Computed values

We ran DFT (r2SCAN) on cleavage along the (10-10) plane of beryllium oxide (P6_3mc) (hexagonal wurtzite, split between atomic layers originally 1.56 Å apart, Be and O in both surface layers) and found that its unrelaxed E_sep (opening δ = 0.15 Å) is 0.241 J/m^2, its unrelaxed E_sep (opening δ = 0.3 Å) is 0.763 J/m^2, its unrelaxed E_sep (opening δ = 0.4 Å) is 1.167 J/m^2, its unrelaxed E_sep (opening δ = 0.45 Å) is 1.371 J/m^2, its unrelaxed E_sep (opening δ = 0.6 Å) is 1.963 J/m^2 and its unrelaxed E_sep (opening δ = 0.8 Å) is 2.651 J/m^2. We ran DFT (r2SCAN) on cleavage fracture on a (111) plane decorated with Ir_Co substitutional defects in cobalt disilicide (Fm-3m) (fluorite (C1) structure, 2.05 Ir atoms/nm², i.e. 1 per 4 primitive cells of the cleavage plane, no net charge in the cell, fracture between atomic planes separated by 1.53 Å, both surfaces terminated by Si) and found that its unrelaxed E_sep (opening δ = 2.2 Å) is 3.155 J/m^2 and its ideal work of separation (rigid, fully separated) is 3.326 J/m^2. We ran DFT (r2SCAN) on cleavage along the (110) plane of nickel monosilicide (Pnma) (MnP-type, setting with b < a < c, corrugated cleavage surface, interlock depth 0.40 Å, both faces terminated by silicon) (remark: this cut was chosen for its relaxed work, and a flat one may break fewer bonds) and found that its unrelaxed E_sep (opening δ = 1.4 Å) is 3.223 J/m^2, its unrelaxed E_sep (opening δ = 1.9 Å) is 3.900 J/m^2, its unrelaxed E_sep (opening δ = 2.6 Å) is 4.340 J/m^2, its unrelaxed E_sep (opening δ = 3.6 Å) is 4.570 J/m^2 and its ideal work of separation (rigid, fully separated) is 4.670 J/m^2. We ran DFT (r2SCAN) on cleavage on the (100) plane of MgAl2O4 (Fd-3m) (spinel structure, cut between atomic planes 0.90 Å apart, with O outermost on one side and Mg on the other) and found that its unrelaxed E_sep (opening δ = 0.15 Å) is 0.181 J/m^2, its unrelaxed E_sep (opening δ = 0.3 Å) is 0.583 J/m^2, its unrelaxed E_sep (opening δ = 0.45 Å) is 1.064 J/m^2, its unrelaxed E_sep (opening δ = 0.6 Å) is 1.556 J/m^2, its unrelaxed E_sep (opening δ = 0.8 Å) is 2.172 J/m^2 and its unrelaxed E_sep (opening δ = 1.05 Å) is 2.844 J/m^2. When cleavage along the (11-22) plane of ruthenium (P6_3/mmc) (fracture between adjacent planes of atoms initially 1.14 Å apart) is calculated with DFT (r2SCAN), the unrelaxed E_sep (opening δ = 1.05 Å) is 3.758 J/m^2, the unrelaxed E_sep (opening δ = 1.4 Å) is 4.816 J/m^2, the unrelaxed E_sep (opening δ = 1.9 Å) is 5.846 J/m^2, the unrelaxed E_sep (opening δ = 2.6 Å) is 6.619 J/m^2, the unrelaxed E_sep (opening δ = 3.6 Å) is 7.016 J/m^2 and the ideal work of separation (rigid, fully separated) is 7.147 J/m^2. When cleavage fracture on a (111) plane decorated with Co_Rh substitutional defects in rhodium (Fm-3m) (Γ_Co = 4.0 nm⁻² (1 per 4 primitive 2D cells), cell charge q = 0, cleaved between atomic planes spaced by 2.19 Å) is calculated with DFT (r2SCAN) (remark: r2SCAN probably overstates the clean faces' magnetism), the ideal work of separation (rigid, fully separated) is 4.552 J/m^2. When cleavage along the (110) plane of strontium oxide (Fm-3m) (cleaved between atomic layers 1.82 Å apart, each surface terminated by both Sr and O) is calculated with DFT (r2SCAN), the unrelaxed E_sep (opening δ = 0.15 Å) is 0.062 J/m^2, the unrelaxed E_sep (opening δ = 0.3 Å) is 0.219 J/m^2, the unrelaxed E_sep (opening δ = 0.45 Å) is 0.433 J/m^2, the unrelaxed E_sep (opening δ = 0.6 Å) is 0.676 J/m^2, the unrelaxed E_sep (opening δ = 0.68 Å) is 0.810 J/m^2 and the unrelaxed E_sep (opening δ = 0.8 Å) is 1.010 J/m^2. We ran DFT (r2SCAN) on cleavage through a sheet of Cl on N sites in the (10-10) plane of TaN (P-6m2) (WC-type structure, 2.95 Cl per nm² or 1 per 4 primitive cells of the plane, neutral cell, cut between atomic planes 1.70 Å apart, with N outermost on one side and Ta on the other) (remark: r2SCAN probably overstates the clean faces' magnetism) and found that its unrelaxed E_sep (opening δ = 0.25 Å) is 0.601 J/m^2, its unrelaxed E_sep (opening δ = 0.45 Å) is 1.543 J/m^2, its unrelaxed E_sep (opening δ = 0.65 Å) is 2.527 J/m^2, its unrelaxed E_sep (opening δ = 0.9 Å) is 3.560 J/m^2, its unrelaxed E_sep (opening δ = 1.4 Å) is 4.348 J/m^2 and its unrelaxed E_sep (opening δ = 2.2 Å) is 4.390 J/m^2. When cleavage along the (11-20) plane of silica (P3_121) (low-quartz structure, puckered cut whose two faces mesh to a depth of 1.05 Å, O atoms topmost on each) is calculated with DFT (r2SCAN) (remark: may depend on the slab's thickness), the ideal work of separation (rigid, fully separated) is 7.599 J/m^2. We ran DFT (r2SCAN) on cleavage fracture on a (111) plane decorated with S_Ir substitutional defects in iridium (Fm-3m) (Γ_S = 3.91 nm⁻² (1 per 4 primitive 2D cells), cell charge q = 0, cleaved between atomic planes spaced by 2.22 Å) and found that its ideal work of separation (rigid, fully separated) is 4.084 J/m^2. We ran DFT (r2SCAN) on cleavage along the (01-12) plane of lithium tantalate (R3c) (structure type: LiNbO3, bulk layer spacing at the cut: 1.03 Å, terminations of the two faces: Li/O) and found that its unrelaxed E_sep (opening δ = 0.15 Å) is 0.135 J/m^2, its unrelaxed E_sep (opening δ = 0.3 Å) is 0.435 J/m^2, its unrelaxed E_sep (opening δ = 0.45 Å) is 0.802 J/m^2, its unrelaxed E_sep (opening δ = 0.6 Å) is 1.176 J/m^2, its unrelaxed E_sep (opening δ = 0.8 Å) is 1.641 J/m^2 and its unrelaxed E_sep (opening δ = 1.05 Å) is 2.128 J/m^2. We ran DFT (r2SCAN) on cleavage through a sheet of Sn on Ge sites in the (111) plane of Ge (Fd-3m) (1.79 Sn per nm² or 1 per 4 primitive cells of the plane, neutral cell, cut between atomic planes 2.46 Å apart) and found that its unrelaxed E_sep (opening δ = 2.2 Å) is 2.261 J/m^2 and its ideal work of separation (rigid, fully separated) is 2.387 J/m^2. We ran DFT (r2SCAN) on cleavage along the (101) plane of dititanium nitride (P4_2/mnm) (anti-rutile-type structure, cut between atomic planes 1.05 Å apart, with Ti outermost on both sides) (remark: r2SCAN probably overstates the clean faces' magnetism) and found that its unrelaxed E_sep (opening δ = 0.15 Å) is 0.186 J/m^2, its unrelaxed E_sep (opening δ = 0.3 Å) is 0.616 J/m^2, its unrelaxed E_sep (opening δ = 0.45 Å) is 1.161 J/m^2, its unrelaxed E_sep (opening δ = 0.53 Å) is 1.467 J/m^2, its unrelaxed E_sep (opening δ = 0.6 Å) is 1.736 J/m^2 and its unrelaxed E_sep (opening δ = 0.8 Å) is 2.468 J/m^2. We ran DFT (r2SCAN) on cleavage along the (001) plane of bismuth oxyselenide (I4/mmm) (anti-ThCr2Si2-type structure, cut between atomic planes 1.81 Å apart, with Se outermost on one side and Bi on the other) (remark: may depend on the slab's thickness) and found that its ideal work of separation (rigid, fully separated) is 3.119 J/m^2. We ran DFT (r2SCAN) on (111) cleavage through a layer of interstitial Ni in silicon (Fd-3m) (Γ_Ni = 1.95 nm⁻² (1 per 4 primitive 2D cells), cell charge q = 0, cleaved between atomic planes spaced by 2.36 Å) and found that its unrelaxed E_sep (opening δ = 0.25 Å) is 0.243 J/m^2, its unrelaxed E_sep (opening δ = 0.45 Å) is 0.615 J/m^2, its unrelaxed E_sep (opening δ = 0.56 Å) is 0.837 J/m^2, its unrelaxed E_sep (opening δ = 0.65 Å) is 1.020 J/m^2, its unrelaxed E_sep (opening δ = 0.9 Å) is 1.507 J/m^2 and its unrelaxed E_sep (opening δ = 2.2 Å) is 3.042 J/m^2.